Formula; Symmetry; System; Method; Remark; Computed minimum direct band gap [eV]
Cd₄SeSTe₂; I-4, no. 82; -; AM05; -; 0.709
AgCuHgSnTe₄; I-4, no. 82; +3% uniaxial strain along [100]; PBEsol0; doubtful: the run may have ended in a false, metastable or unconverged electronic or spin state; 0.248